{"formula": "Sr2Y5As5", "sg": "No. 139", "case": "element: Sr", "xc": "a learned potential, harmonic, on a structure that the potential relaxed and DFT didn't", "lowest zone-center optical phonon frequency (MLIP, imaginary shown as negative) [1/cm]": 30, "maximum phonon frequency at Γ from a machine-learned interatomic potential (no NAC) [1/cm]": 214, "lowest phonon frequency at cell-doubling wavevectors from a machine-learning potential (negative if imaginary) [1/cm]": 12, "MLIP minimum phonon frequency ω_min (negative if imaginary, otherwise 0) [1/cm]": 0, "phonon ω_max (MLIP) [1/cm]": 220, "average phonon frequency from a machine-learning interatomic potential [1/cm]": 142}
{"formula": "YCu2Ag3", "sg": "No. 191", "case": "element: Y", "xc": "PET-MAD, harmonic, on a structure that the potential relaxed and DFT didn't", "lowest zone-center optical phonon frequency (MLIP, imaginary shown as negative) [1/cm]": 30, "maximum phonon frequency at Γ from a machine-learned interatomic potential (no NAC) [1/cm]": 251, "lowest phonon frequency at cell-doubling wavevectors from a machine-learning potential (negative if imaginary) [1/cm]": -35, "MLIP minimum phonon frequency ω_min (negative if imaginary, otherwise 0) [1/cm]": -35, "phonon ω_max (MLIP) [1/cm]": 273}
{"formula": "MgNbN2", "sg": "No. 166", "xc": "PET-OMAD, harmonic (on a structure that the potential relaxed and DFT didn't)", "lowest zone-center optical phonon frequency (MLIP, imaginary shown as negative) [1/cm]": 225, "maximum phonon frequency at Γ from a machine-learned interatomic potential (no NAC) [1/cm]": 653, "lowest phonon frequency at cell-doubling wavevectors from a machine-learning potential (negative if imaginary) [1/cm]": 102, "MLIP minimum phonon frequency ω_min (negative if imaginary, otherwise 0) [1/cm]": 0, "phonon ω_max (MLIP) [1/cm]": 684, "average phonon frequency from a machine-learning interatomic potential [1/cm]": 370}
{"formula": "GdFeH6", "sg": "R-3m", "case": "element: H", "xc": "a learned potential, harmonic, on a structure that the potential relaxed and DFT didn't", "lowest zone-center optical phonon frequency (MLIP, imaginary shown as negative) [1/cm]": 82, "maximum phonon frequency at Γ from a machine-learned interatomic potential (no NAC) [1/cm]": 1949, "lowest phonon frequency at cell-doubling wavevectors from a machine-learning potential (negative if imaginary) [1/cm]": -201, "MLIP minimum phonon frequency ω_min (negative if imaginary, otherwise 0) [1/cm]": -201, "phonon ω_max (MLIP) [1/cm]": 1974}
{"formula": "Hf3Rh3Ge2Si", "sg": "No. 189", "xc": "a learned potential, harmonic, on a structure that the potential relaxed and DFT didn't", "lowest zone-center optical phonon frequency (MLIP, imaginary shown as negative) [1/cm]": 51, "maximum phonon frequency at Γ from a machine-learned interatomic potential (no NAC) [1/cm]": 353, "lowest phonon frequency at cell-doubling wavevectors from a machine-learning potential (negative if imaginary) [1/cm]": 62, "MLIP minimum phonon frequency ω_min (negative if imaginary, otherwise 0) [1/cm]": 0, "phonon ω_max (MLIP) [1/cm]": 368, "average phonon frequency from a machine-learning interatomic potential [1/cm]": 171}
{"formula": "Li6IrPb", "sg": "P4/mmm", "case": "element: Li", "xc": "PET-MAD, harmonic (on a structure that the potential relaxed and DFT didn't)", "lowest zone-center optical phonon frequency (MLIP, imaginary shown as negative) [1/cm]": 68, "maximum phonon frequency at Γ from a machine-learned interatomic potential (no NAC) [1/cm]": 424, "lowest phonon frequency at cell-doubling wavevectors from a machine-learning potential (negative if imaginary) [1/cm]": -32, "MLIP minimum phonon frequency ω_min (negative if imaginary, otherwise 0) [1/cm]": -32, "phonon ω_max (MLIP) [1/cm]": 472}
{"formula": "NiPdH2", "sg": "No. 129", "case": "element: H", "xc": "PET-OMat, harmonic (on a structure that the potential relaxed and DFT didn't)", "lowest zone-center optical phonon frequency (MLIP, imaginary shown as negative) [1/cm]": -277, "maximum phonon frequency at Γ from a machine-learned interatomic potential (no NAC) [1/cm]": 1049, "lowest phonon frequency at cell-doubling wavevectors from a machine-learning potential (negative if imaginary) [1/cm]": -278, "MLIP minimum phonon frequency ω_min (negative if imaginary, otherwise 0) [1/cm]": -278, "phonon ω_max (MLIP) [1/cm]": 1050}
{"formula": "Ag2BaTe2", "sg": "P-3m1", "case": "element: Ag", "xc": "PET-OMAD, harmonic (on a structure that the potential relaxed and DFT didn't)", "lowest zone-center optical phonon frequency (MLIP, imaginary shown as negative) [1/cm]": 35, "maximum phonon frequency at Γ from a machine-learned interatomic potential (no NAC) [1/cm]": 123, "lowest phonon frequency at cell-doubling wavevectors from a machine-learning potential (negative if imaginary) [1/cm]": -8, "MLIP minimum phonon frequency ω_min (negative if imaginary, otherwise 0) [1/cm]": -8, "phonon ω_max (MLIP) [1/cm]": 143}
{"formula": "Y3ZrH12", "sg": "No. 44", "xc": "a learned potential, harmonic, on a structure that the potential relaxed and DFT didn't", "lowest zone-center optical phonon frequency (MLIP, imaginary shown as negative) [1/cm]": -60, "maximum phonon frequency at Γ from a machine-learned interatomic potential (no NAC) [1/cm]": 1564, "lowest phonon frequency at cell-doubling wavevectors from a machine-learning potential (negative if imaginary) [1/cm]": -164, "MLIP minimum phonon frequency ω_min (negative if imaginary, otherwise 0) [1/cm]": -164, "phonon ω_max (MLIP) [1/cm]": 1566}
{"formula": "MgPd2Be", "sg": "P4/mmm", "case": "element: Pd", "xc": "a learned potential, harmonic, on a structure that the potential relaxed and DFT didn't", "lowest zone-center optical phonon frequency (MLIP, imaginary shown as negative) [1/cm]": 92, "maximum phonon frequency at Γ from a machine-learned interatomic potential (no NAC) [1/cm]": 414, "lowest phonon frequency at cell-doubling wavevectors from a machine-learning potential (negative if imaginary) [1/cm]": 64, "MLIP minimum phonon frequency ω_min (negative if imaginary, otherwise 0) [1/cm]": 0, "phonon ω_max (MLIP) [1/cm]": 414, "average phonon frequency from a machine-learning interatomic potential [1/cm]": 226}
{"formula": "PtBeZn", "sg": "No. 194", "case": "element: Be", "xc": "a learned potential, harmonic, on a structure that the potential relaxed and DFT didn't", "lowest zone-center optical phonon frequency (MLIP, imaginary shown as negative) [1/cm]": 32, "maximum phonon frequency at Γ from a machine-learned interatomic potential (no NAC) [1/cm]": 439, "lowest phonon frequency at cell-doubling wavevectors from a machine-learning potential (negative if imaginary) [1/cm]": -41, "MLIP minimum phonon frequency ω_min (negative if imaginary, otherwise 0) [1/cm]": -41, "phonon ω_max (MLIP) [1/cm]": 451}
{"formula": "Bi3OTe2", "sg": "No. 164", "xc": "a learned potential, harmonic, on a structure that the potential relaxed and DFT didn't", "lowest zone-center optical phonon frequency (MLIP, imaginary shown as negative) [1/cm]": -104, "maximum phonon frequency at Γ from a machine-learned interatomic potential (no NAC) [1/cm]": 267, "lowest phonon frequency at cell-doubling wavevectors from a machine-learning potential (negative if imaginary) [1/cm]": -122, "MLIP minimum phonon frequency ω_min (negative if imaginary, otherwise 0) [1/cm]": -122, "phonon ω_max (MLIP) [1/cm]": 267}
{"formula": "HfGeS", "sg": "No. 129", "case": "element: Ge", "xc": "a learned potential, harmonic, on a structure that the potential relaxed and DFT didn't", "lowest zone-center optical phonon frequency (MLIP, imaginary shown as negative) [1/cm]": 94, "maximum phonon frequency at Γ from a machine-learned interatomic potential (no NAC) [1/cm]": 314, "lowest phonon frequency at cell-doubling wavevectors from a machine-learning potential (negative if imaginary) [1/cm]": 53, "MLIP minimum phonon frequency ω_min (negative if imaginary, otherwise 0) [1/cm]": 0, "phonon ω_max (MLIP) [1/cm]": 328, "average phonon frequency from a machine-learning interatomic potential [1/cm]": 202}
{"formula": "LiWH4", "sg": "I41/amd", "case": "element: H", "xc": "PET-MAD, harmonic, on a structure that the potential relaxed and DFT didn't", "lowest zone-center optical phonon frequency (MLIP, imaginary shown as negative) [1/cm]": 131, "maximum phonon frequency at Γ from a machine-learned interatomic potential (no NAC) [1/cm]": 1702, "lowest phonon frequency at cell-doubling wavevectors from a machine-learning potential (negative if imaginary) [1/cm]": 85, "MLIP minimum phonon frequency ω_min (negative if imaginary, otherwise 0) [1/cm]": 0, "phonon ω_max (MLIP) [1/cm]": 1702, "average phonon frequency from a machine-learning interatomic potential [1/cm]": 898}
{"formula": "Na3LiBe2F8", "sg": "No. 11", "case": "element: Li", "xc": "a learned potential, harmonic, on a structure that the potential relaxed and DFT didn't", "lowest zone-center optical phonon frequency (MLIP, imaginary shown as negative) [1/cm]": -118, "maximum phonon frequency at Γ from a machine-learned interatomic potential (no NAC) [1/cm]": 897, "lowest phonon frequency at cell-doubling wavevectors from a machine-learning potential (negative if imaginary) [1/cm]": -118, "MLIP minimum phonon frequency ω_min (negative if imaginary, otherwise 0) [1/cm]": -118, "phonon ω_max (MLIP) [1/cm]": 980}
{"formula": "GdNiOsH6", "sg": "No. 216", "case": "element: H", "xc": "a learned potential, harmonic, on a structure that the potential relaxed and DFT didn't", "lowest zone-center optical phonon frequency (MLIP, imaginary shown as negative) [1/cm]": -218, "maximum phonon frequency at Γ from a machine-learned interatomic potential (no NAC) [1/cm]": 2013, "lowest phonon frequency at cell-doubling wavevectors from a machine-learning potential (negative if imaginary) [1/cm]": -203, "MLIP minimum phonon frequency ω_min (negative if imaginary, otherwise 0) [1/cm]": -218, "phonon ω_max (MLIP) [1/cm]": 2013}
{"formula": "La2BeO4", "sg": "Pnma", "xc": "a learned potential, harmonic, on a structure that the potential relaxed and DFT didn't", "lowest zone-center optical phonon frequency (MLIP, imaginary shown as negative) [1/cm]": -72, "maximum phonon frequency at Γ from a machine-learned interatomic potential (no NAC) [1/cm]": 853, "lowest phonon frequency at cell-doubling wavevectors from a machine-learning potential (negative if imaginary) [1/cm]": -30, "MLIP minimum phonon frequency ω_min (negative if imaginary, otherwise 0) [1/cm]": -72, "phonon ω_max (MLIP) [1/cm]": 891}
{"formula": "LiCa3SbO6", "sg": "R-3c", "case": "element: Sb", "xc": "a learned potential, harmonic, on a structure that the potential relaxed and DFT didn't", "lowest zone-center optical phonon frequency (MLIP, imaginary shown as negative) [1/cm]": 122, "maximum phonon frequency at Γ from a machine-learned interatomic potential (no NAC) [1/cm]": 733, "lowest phonon frequency at cell-doubling wavevectors from a machine-learning potential (negative if imaginary) [1/cm]": 42, "MLIP minimum phonon frequency ω_min (negative if imaginary, otherwise 0) [1/cm]": 0, "phonon ω_max (MLIP) [1/cm]": 762, "average phonon frequency from a machine-learning interatomic potential [1/cm]": 335}
{"formula": "BaTl4", "sg": "No. 139", "case": "element: Ba", "xc": "PET-MAD, harmonic (on a structure that the potential relaxed and DFT didn't)", "lowest zone-center optical phonon frequency (MLIP, imaginary shown as negative) [1/cm]": 15, "maximum phonon frequency at Γ from a machine-learned interatomic potential (no NAC) [1/cm]": 108, "lowest phonon frequency at cell-doubling wavevectors from a machine-learning potential (negative if imaginary) [1/cm]": 16, "MLIP minimum phonon frequency ω_min (negative if imaginary, otherwise 0) [1/cm]": 0, "phonon ω_max (MLIP) [1/cm]": 118, "average phonon frequency from a machine-learning interatomic potential [1/cm]": 59}
{"formula": "Cs2SrPbF6", "sg": "No. 148", "xc": "a learned potential, harmonic, on a structure that the potential relaxed and DFT didn't", "lowest zone-center optical phonon frequency (MLIP, imaginary shown as negative) [1/cm]": -24, "maximum phonon frequency at Γ from a machine-learned interatomic potential (no NAC) [1/cm]": 432, "lowest phonon frequency at cell-doubling wavevectors from a machine-learning potential (negative if imaginary) [1/cm]": -30, "MLIP minimum phonon frequency ω_min (negative if imaginary, otherwise 0) [1/cm]": -30, "phonon ω_max (MLIP) [1/cm]": 432}
{"formula": "ZnCN2", "sg": "P42/mmc", "xc": "a learned potential, harmonic, on a structure that the potential relaxed and DFT didn't", "lowest zone-center optical phonon frequency (MLIP, imaginary shown as negative) [1/cm]": 33, "maximum phonon frequency at Γ from a machine-learned interatomic potential (no NAC) [1/cm]": 2290, "lowest phonon frequency at cell-doubling wavevectors from a machine-learning potential (negative if imaginary) [1/cm]": -26, "MLIP minimum phonon frequency ω_min (negative if imaginary, otherwise 0) [1/cm]": -30, "phonon ω_max (MLIP) [1/cm]": 2320}
{"formula": "TlAlSiTe4", "sg": "No. 23", "case": "element: Tl", "xc": "PET-MAD, harmonic (on a structure that the potential relaxed and DFT didn't)", "lowest zone-center optical phonon frequency (MLIP, imaginary shown as negative) [1/cm]": 16, "maximum phonon frequency at Γ from a machine-learned interatomic potential (no NAC) [1/cm]": 375, "lowest phonon frequency at cell-doubling wavevectors from a machine-learning potential (negative if imaginary) [1/cm]": 18, "MLIP minimum phonon frequency ω_min (negative if imaginary, otherwise 0) [1/cm]": 0, "phonon ω_max (MLIP) [1/cm]": 384, "average phonon frequency from a machine-learning interatomic potential [1/cm]": 142}
{"formula": "Li3AgTe2", "sg": "P-4m2", "case": "element: Ag", "xc": "PET-OMAD, harmonic (on a structure that the potential relaxed and DFT didn't)", "lowest zone-center optical phonon frequency (MLIP, imaginary shown as negative) [1/cm]": 43, "maximum phonon frequency at Γ from a machine-learned interatomic potential (no NAC) [1/cm]": 345, "lowest phonon frequency at cell-doubling wavevectors from a machine-learning potential (negative if imaginary) [1/cm]": 19, "MLIP minimum phonon frequency ω_min (negative if imaginary, otherwise 0) [1/cm]": 0, "phonon ω_max (MLIP) [1/cm]": 346, "average phonon frequency from a machine-learning interatomic potential [1/cm]": 174}
{"formula": "K2Pb2Hg4S7", "sg": "No. 113", "case": "element: K", "xc": "a learned potential, harmonic, on a structure that the potential relaxed and DFT didn't", "lowest zone-center optical phonon frequency (MLIP, imaginary shown as negative) [1/cm]": 10, "maximum phonon frequency at Γ from a machine-learned interatomic potential (no NAC) [1/cm]": 309, "lowest phonon frequency at cell-doubling wavevectors from a machine-learning potential (negative if imaginary) [1/cm]": 13, "MLIP minimum phonon frequency ω_min (negative if imaginary, otherwise 0) [1/cm]": 0, "phonon ω_max (MLIP) [1/cm]": 309, "average phonon frequency from a machine-learning interatomic potential [1/cm]": 133}
{"formula": "YBi2O3Cl3", "sg": "No. 12", "xc": "a learned potential, harmonic, on a structure that the potential relaxed and DFT didn't", "lowest zone-center optical phonon frequency (MLIP, imaginary shown as negative) [1/cm]": 75, "maximum phonon frequency at Γ from a machine-learned interatomic potential (no NAC) [1/cm]": 550, "lowest phonon frequency at cell-doubling wavevectors from a machine-learning potential (negative if imaginary) [1/cm]": 25, "MLIP minimum phonon frequency ω_min (negative if imaginary, otherwise 0) [1/cm]": 0, "phonon ω_max (MLIP) [1/cm]": 578, "average phonon frequency from a machine-learning interatomic potential [1/cm]": 236}
{"formula": "TcP2", "sg": "Pnnm", "xc": "PET-MAD, harmonic (on a structure that the potential relaxed and DFT didn't)", "lowest zone-center optical phonon frequency (MLIP, imaginary shown as negative) [1/cm]": 133, "maximum phonon frequency at Γ from a machine-learned interatomic potential (no NAC) [1/cm]": 404, "lowest phonon frequency at cell-doubling wavevectors from a machine-learning potential (negative if imaginary) [1/cm]": 98, "MLIP minimum phonon frequency ω_min (negative if imaginary, otherwise 0) [1/cm]": 0, "phonon ω_max (MLIP) [1/cm]": 404, "average phonon frequency from a machine-learning interatomic potential [1/cm]": 247}
{"formula": "Li2CaO2", "sg": "P-3m1", "xc": "PET-MAD, harmonic (on a structure that the potential relaxed and DFT didn't)", "lowest zone-center optical phonon frequency (MLIP, imaginary shown as negative) [1/cm]": 264, "maximum phonon frequency at Γ from a machine-learned interatomic potential (no NAC) [1/cm]": 588, "lowest phonon frequency at cell-doubling wavevectors from a machine-learning potential (negative if imaginary) [1/cm]": 130, "MLIP minimum phonon frequency ω_min (negative if imaginary, otherwise 0) [1/cm]": 0, "phonon ω_max (MLIP) [1/cm]": 753, "average phonon frequency from a machine-learning interatomic potential [1/cm]": 380}
{"formula": "TlCu3Se2", "sg": "P-3m1", "case": "element: Cu", "xc": "PET-OMAD, harmonic (on a structure that the potential relaxed and DFT didn't)", "lowest zone-center optical phonon frequency (MLIP, imaginary shown as negative) [1/cm]": 38, "maximum phonon frequency at Γ from a machine-learned interatomic potential (no NAC) [1/cm]": 337, "lowest phonon frequency at cell-doubling wavevectors from a machine-learning potential (negative if imaginary) [1/cm]": 15, "MLIP minimum phonon frequency ω_min (negative if imaginary, otherwise 0) [1/cm]": 0, "phonon ω_max (MLIP) [1/cm]": 341, "average phonon frequency from a machine-learning interatomic potential [1/cm]": 122}
{"formula": "Lu3Si5H", "sg": "No. 189", "case": "element: Si", "xc": "a learned potential, harmonic, on a structure that the potential relaxed and DFT didn't", "lowest zone-center optical phonon frequency (MLIP, imaginary shown as negative) [1/cm]": 100, "maximum phonon frequency at Γ from a machine-learned interatomic potential (no NAC) [1/cm]": 1013, "lowest phonon frequency at cell-doubling wavevectors from a machine-learning potential (negative if imaginary) [1/cm]": 72, "MLIP minimum phonon frequency ω_min (negative if imaginary, otherwise 0) [1/cm]": 0, "phonon ω_max (MLIP) [1/cm]": 1019, "average phonon frequency from a machine-learning interatomic potential [1/cm]": 290}
{"formula": "SrCaNi2P2", "sg": "P63/mmc", "xc": "a learned potential, harmonic, on a structure that the potential relaxed and DFT didn't", "lowest zone-center optical phonon frequency (MLIP, imaginary shown as negative) [1/cm]": 55, "maximum phonon frequency at Γ from a machine-learned interatomic potential (no NAC) [1/cm]": 345, "lowest phonon frequency at cell-doubling wavevectors from a machine-learning potential (negative if imaginary) [1/cm]": 30, "MLIP minimum phonon frequency ω_min (negative if imaginary, otherwise 0) [1/cm]": 0, "phonon ω_max (MLIP) [1/cm]": 346, "average phonon frequency from a machine-learning interatomic potential [1/cm]": 193}
{"formula": "Mg5Hg3Sb", "sg": "P63/mcm", "xc": "a learned potential, harmonic, on a structure that the potential relaxed and DFT didn't", "lowest zone-center optical phonon frequency (MLIP, imaginary shown as negative) [1/cm]": -32, "maximum phonon frequency at Γ from a machine-learned interatomic potential (no NAC) [1/cm]": 263, "lowest phonon frequency at cell-doubling wavevectors from a machine-learning potential (negative if imaginary) [1/cm]": -41, "MLIP minimum phonon frequency ω_min (negative if imaginary, otherwise 0) [1/cm]": -41, "phonon ω_max (MLIP) [1/cm]": 263}
{"formula": "SrGa2Te4", "sg": "No. 97", "case": "element: Sr", "xc": "PET-MAD, harmonic (on a structure that the potential relaxed and DFT didn't)", "lowest zone-center optical phonon frequency (MLIP, imaginary shown as negative) [1/cm]": 45, "maximum phonon frequency at Γ from a machine-learned interatomic potential (no NAC) [1/cm]": 233, "lowest phonon frequency at cell-doubling wavevectors from a machine-learning potential (negative if imaginary) [1/cm]": 33, "MLIP minimum phonon frequency ω_min (negative if imaginary, otherwise 0) [1/cm]": 0, "phonon ω_max (MLIP) [1/cm]": 237, "average phonon frequency from a machine-learning interatomic potential [1/cm]": 113}